With rev-vdW-DF2, we obtain for the band of the antisymmetric C-H stretch of CH3 bonded to Si (4 modes per cell) at the reacting site after the step O-H* + SiMe3(NEt2) → O-SiMe2(NEt2)* + CH4 on amorphous SiO2 surface carrying 4.1 × 10¹⁴ OH/cm² (1.5 nm² cell) (remark: such values missed their lab check in r2SCAN+rVV10; one small patch, and a learned potential made the glass; the product may have lower forms) a harmonic wavenumber (intensity-weighted mean) of 3016 cm-1.